DFT (r2SCAN) run on Ba2Bi2OSe4 in P2_12_12_1 finished: ρ_calc = 6.24 g/cm³, decomposition energy (negative if stable) = 7 meV atom⁻¹, atomisation energy per atom = 3.91 eV atom⁻¹
r2SCAN+rVV10 run on CsAgMoS4 in P4/n finished: ρ_calc = 4.02 g/cm³, decomposition energy (negative if stable) = 51 meV atom⁻¹, atomisation energy per atom = 3.97 eV atom⁻¹
r2SCAN+rVV10 run on LaMnC in P4/nmm finished: ρ_calc = 6.54 g/cm³, decomposition energy (negative if stable) = 52 meV atom⁻¹, atomisation energy per atom = 5.31 eV atom⁻¹, D(EF) = 0.65 per eV per atom
r2SCAN+U run on Li2MgFeO4 in C222_1 finished: ρ_calc = 3.77 g/cm³, decomposition energy (negative if stable) = 5 meV atom⁻¹
r2SCAN+rVV10 run on Tm2GeTe4 in Fd-3m finished: ρ_calc = 6.36 g/cm³, decomposition energy (negative if stable) = 101 meV atom⁻¹
r2SCAN+U run on CaYNiF7 in P2_1 finished: ρ_calc = 4.28 g/cm³
r2SCAN+rVV10 run on VBSeS3 in P-1 finished: ρ_calc = 3.31 g/cm³, decomposition energy (negative if stable) = 54 meV atom⁻¹, atomisation energy per atom = 4.53 eV atom⁻¹
r2SCAN+rVV10 run on SrCuAsF7 in P-1 finished: ρ_calc = 4.26 g/cm³, decomposition energy (negative if stable) = 35 meV atom⁻¹, atomisation energy per atom = 4.27 eV atom⁻¹
DFT (r2SCAN) run on WTeO6 in Imma finished: ρ_calc = 5.18 g/cm³, decomposition energy (negative if stable) = 27 meV atom⁻¹, atomisation energy per atom = 5.01 eV atom⁻¹
r2SCAN+U run on Mn2BO4 in Pnma finished: ρ_calc = 4.41 g/cm³
DFT (r2SCAN) run on TiMo3B8 in P21/m finished: ρ_calc = 6.60 g/cm³, decomposition energy (negative if stable) = 29 meV atom⁻¹, atomisation energy per atom = 6.51 eV atom⁻¹, D(EF) = 0.32 per eV per atom
DFT (r2SCAN) run on SrAgAl in Pnnm finished: ρ_calc = 4.88 g/cm³, decomposition energy (negative if stable) = 2 meV atom⁻¹, atomisation energy per atom = 3.05 eV atom⁻¹, D(EF) = 0.47 per eV per atom
DFT (r2SCAN) run on Fe9C2 in P321 finished: ρ_calc = 7.35 g/cm³, decomposition energy (negative if stable) = 169 meV atom⁻¹, atomisation energy per atom = 5.03 eV atom⁻¹, D(EF) = 0.75 per eV per atom
DFT (PBEsol) run on Mn2Ga in I4/mmm finished: ρ_calc = 8.76 g/cm³, decomposition energy (negative if stable) = -14 meV atom⁻¹, D(EF) = 0.96 per eV per atom
r2SCAN+U+rVV10 run on CoSn2O6 in P-1 finished: ρ_calc = 6.34 g/cm³, decomposition energy (negative if stable) = 82 meV atom⁻¹
DFT (r2SCAN) run on ScSiO3 in P2_1/c finished: ρ_calc = 3.42 g/cm³, decomposition energy (negative if stable) = 44 meV atom⁻¹, atomisation energy per atom = 6.72 eV atom⁻¹